Computed values

According to r2SCAN+rVV10 on rescaled rev-vdW-DF2 geometries, Br_Mo in MoSi2(112) (tetragonal, Si-terminated, site depth 5.0 Å) (remark: the same calculation in rev-vdW-DF2 missed its lab check on pure metals; metastable, as a structure with a displaced host atom lies lower) has a substitution energy (Br taken from gaseous HBr minus ½ H2, Mo returned to solid Mo) of 8.07 eV. According to rev-vdW-DF2, a substitutional B impurity at a lattice site 3.7 Å beneath the (110) surface of Cu (remark: this method missed its lab check on pure metals; a whole plane shifted sideways, so it may depend on the slab's size) has a substitution energy (B taken from gaseous BH3 minus 3/2 H2, Cu returned to solid Cu) of 0.71 eV.